Calculated properties

Q: What does WC give for neutral antisite Sn on the I sublattice (Sn_I) in Cs2SnCl2I2 in #139 (35-atom simulation cell)?
A: The theoretical widest gap near the Fermi level is 0.601 eV and the theoretical gap between filled and empty levels is 0.601 eV.
As measured, undoped Cs2SnCl2I2 (I4/mmm) has a band gap of 2.62 eV.

Task: estimate the HSE result for SrFeGa4 in #51.
Answer: density of states within about 0.4 eV of the Fermi level 0.316 states/eV per atom, spin polarisation near the Fermi level -18.99 % and largest spin moment on one atom 2.701 μB

Task: estimate the PBEsol+DMFT result for a Bi dopant on a Sb site (Bi_Sb) in rosiaite-type MnSb2O6 (x_Bi = 8.33%).
Answer: largest lasting moment of a d shell in the paramagnet 4.882 μB and largest instantaneous moment of a d shell 4.894 μB

Task: estimate the r²SCAN result for HfNiGe(110) surface in #216 (10.2 Å thick layer).
Answer: work function 4.2 eV

Q: What does HSE give for a neutral Pd vacancy defect (v_Pd) in YPdGa2Al4 in #123 (32 atoms per supercell, pure elements as reference) (remark: doubtful: it includes the strain energy of another functional's geometry)?
A: The defect formation energy is 3.5 eV.

Task: estimate the GGA-PBEsol result for La2Ru2Ga in #15.
Answer: energy of formation -0.4 eV/atom

Task: estimate the HSEsol result for the (101) surface of Al2TeSe4 in I4/m (9.7 Å film).
Answer: ionization energy 6.3 eV

Task: estimate the LDA result for TiAl2 in Pmmn.
Answer: density of states within about 0.2 eV of the Fermi level 0.714 states/eV per atom